{"compound": "underdense amorphous InGaZnO4 of density 5.24 g/cm³", "system": "O atom (bonded to 1 In and 2 Ga at 1.81 to 2.08 Å), defect-free, quenched sample 6", "method": "HSE06 on r2SCAN geometries", "remark": "such values missed their lab check; a learned potential made the glass", "quadrupole coupling C_Q of ¹⁷O [MHz]": 5.35}
{"compound": "amorphous In-Zn mixed oxide with a molar In-to-Zn ratio of 2:1", "system": "O atom (bonded to 2 In and 1 Zn; 3.60 Å from the defect) at an O vacancy (charge +2; the missing O was bonded to 3 In and 1 Zn; nearest metals In at 2.1 Å, In at 2.2 Å, Zn at 2.3 Å, In at 2.7 Å and Zn at 3.2 Å)", "method": "r2SCAN", "remark": "such values missed their lab check; a learned potential made the glass; includes a lasting rearrangement of the glass; the sign means little, as η is near 1", "quadrupole coupling C_Q of ¹⁷O [MHz]": 4.91, "field-gradient asymmetry η": 0.99}
{"compound": "a-Ga2O3", "system": "O atom (bonded to 4 Ga; 2.88 Å from the defect) at an O vacancy holding two H (charge +2; as one H on metal and a hydroxyl; the missing O was bonded to 3 Ga; nearest metals Ga at 1.8 Å, Ga at 1.9 Å, Ga at 2.4 Å, Ga at 3.1 Å and Ga at 3.5 Å)", "method": "HSE06 on r2SCAN geometries", "remark": "such values missed their lab check; a learned potential made the glass", "quadrupole coupling C_Q of ¹⁷O [MHz]": -1.91}
{"compound": "In-Ga-Zn oxide (amorphous, 4:1:1 metal atomic ratio)", "system": "O atom (bonded to 2 In and 2 Zn; 2.98 Å from the defect) at interstitial H (charge -1; as a hydroxyl; nearest metals Zn at 2.3 Å, In at 2.5 Å, In at 2.6 Å, In at 2.6 Å and In at 2.8 Å)", "method": "HSE06 on r2SCAN geometries", "remark": "such values missed their lab check; a learned potential made the glass; it may ionize in a larger cell; metals trap two of the electrons, and in HSE06 such forms are almost never as stable as charge +1", "quadrupole coupling C_Q of ¹⁷O [MHz]": 2.08}
{"compound": "amorphous In-Zn mixed oxide with a molar In-to-Zn ratio of 1:5", "system": "O atom (bonded to 4 Zn; 3.00 Å from the defect) at an O vacancy holding one H (charge +1; as H on metal; the missing O was bonded to 1 In and 4 Zn; nearest metals Zn at 1.8 Å, Zn at 2.2 Å, In at 2.2 Å, Zn at 2.6 Å and Zn at 2.7 Å)", "method": "r2SCAN", "remark": "such values missed their lab check; a learned potential made the glass", "quadrupole coupling C_Q of ¹⁷O [MHz]": 3.26, "field-gradient asymmetry η": 0.45}
{"compound": "amorphous In-Ga-Zn oxide (In:Ga:Zn = 1:1:4)", "system": "O atom (bonded to 4 Zn; 3.49 Å from the defect) at interstitial H (charge +1; as a hydroxyl; nearest metals Zn at 2.5 Å, Zn at 2.5 Å, In at 2.6 Å, Zn at 2.7 Å and In at 2.7 Å)", "method": "r2SCAN", "remark": "such values missed their lab check; a learned potential made the glass; includes a lasting rearrangement of the glass", "quadrupole coupling C_Q of ¹⁷O [MHz]": 2.53, "field-gradient asymmetry η": 0.06}
{"compound": "In-Ga-Zn oxide (amorphous, 2:1:2 metal atomic ratio)", "system": "O atom (bonded to 1 In, 1 Ga and 1 Zn; to 2 In, 1 Ga and 1 Zn without the defect; 2.86 Å from the defect) at an O vacancy holding two H (charge 0; as two H on metals; the missing O was bonded to 2 In, 1 Ga and 1 Zn; nearest metals Zn at 1.9 Å, In at 2.2 Å, Ga at 2.3 Å, In at 2.6 Å and Zn at 3.1 Å)", "method": "HSE06 on r2SCAN geometries", "remark": "such values missed their lab check; a learned potential made the glass; includes a lasting rearrangement of the glass", "quadrupole coupling C_Q of ¹⁷O [MHz]": -2.28}
{"compound": "amorphous In-Ga-Zn oxide (In:Ga:Zn = 5:1:3)", "system": "O atom (bonded to 3 In; 3.67 Å from the defect) at interstitial H (charge -1; as H on metal; nearest metals Zn at 1.7 Å, In at 1.9 Å, In at 2.9 Å, Zn at 3.1 Å and In at 3.5 Å)", "method": "r2SCAN", "remark": "such values missed their lab check; a learned potential made the glass; usually not the lowest form at this charge; includes a lasting rearrangement of the glass", "quadrupole coupling C_Q of ¹⁷O [MHz]": 4.51, "field-gradient asymmetry η": 0.37}
{"compound": "In-Ga-Zn oxide (amorphous, 1:1:2 metal atomic ratio)", "system": "O atom (neighbours Ga at 1.86 Å (which has 4 O), Zn at 1.93 Å (4 O), Zn at 1.98 Å (4 O), Zn at 2.27 Å (4 O); 2.73 Å from the defect) at an O vacancy (charge 0; the missing O was bonded to 1 Ga and 2 Zn; nearest metals Ga at 1.5 Å, Zn at 1.6 Å, Zn at 1.7 Å, Zn at 3.2 Å and Ga at 3.3 Å)", "method": "HSE06 on r2SCAN geometries", "remark": "such values missed their lab check; a learned potential made the glass", "quadrupole coupling C_Q of ¹⁷O [MHz]": -2.65, "field-gradient asymmetry η": 0.27}
{"compound": "amorphous Ga-Zn mixed oxide with a molar Ga-to-Zn ratio of 5:1", "system": "O atom (bonded to 3 Ga; 3.24 Å from the defect) at an O vacancy holding one H (charge -1; as H on metal; the missing O was bonded to 3 Ga; nearest metals Ga at 1.5 Å, Ga at 1.7 Å, Ga at 2.1 Å, Ga at 3.2 Å and Ga at 3.4 Å)", "method": "HSE06 on r2SCAN geometries", "remark": "such values missed their lab check; a learned potential made the glass; metals trap two of the electrons, and in HSE06 such forms are almost never as stable as charge +1", "quadrupole coupling C_Q of ¹⁷O [MHz]": 4.31}
{"compound": "amorphous In-Ga-Zn oxide (In:Ga:Zn = 5:1:6)", "system": "O atom (bonded to 4 Zn; 3.38 Å from the defect) at an O vacancy holding one H (charge +1; as H on metal; the missing O was bonded to 2 In and 2 Zn; nearest metals Zn at 2.0 Å, In at 2.3 Å, Zn at 2.4 Å, In at 2.5 Å and Zn at 2.9 Å)", "method": "LAK on r2SCAN geometries", "remark": "such values missed their lab check; a learned potential made the glass", "quadrupole coupling C_Q of ¹⁷O [MHz]": -3.32}
{"compound": "In-Ga-Zn oxide (amorphous, 1:3:6 metal atomic ratio)", "system": "O atom (neighbours Zn at 1.88 Å (which has 4 O), Zn at 1.99 Å (4 O), Zn at 2.03 Å (4 O), Zn at 2.09 Å (4 O); 3.8 Å from the defect) at an O vacancy (charge 0; the missing O was bonded to 2 Ga and 2 Zn; nearest metals Ga at 1.4 Å, Ga at 1.6 Å, Zn at 2.1 Å, Zn at 2.5 Å and Zn at 3.3 Å)", "method": "r2SCAN", "remark": "such values missed their lab check; a learned potential made the glass", "quadrupole coupling C_Q of ¹⁷O [MHz]": 2.11, "field-gradient asymmetry η": 0.59}